Calculated properties

α-cristobalite SiO2(101) with 4.9 single silanols per nm², band of the O-H stretch of weakly hydrogen-bonded OH bonded to Si (the higher in wavenumber of 2 such; 3 modes per cell) at the reacting site after the step O-SiMe3* + [AlMe2(OiPr)]2 → O-Al2Me3(OiPr)2* + SiMe4 (earlier: SiMe3(NMe2) binds at O-H and loses NMe2 as HNMe2), 1.6 nm² cell / r²SCAN+rVV10 (remark: such values missed their lab check in r2SCAN+rVV10; the product may have lower forms) / intensity-weighted centroid of the harmonic frequencies: 3751 cm⁻¹ / harmonic wavenumber with deuterium substituted for hydrogen: 2732 cm⁻¹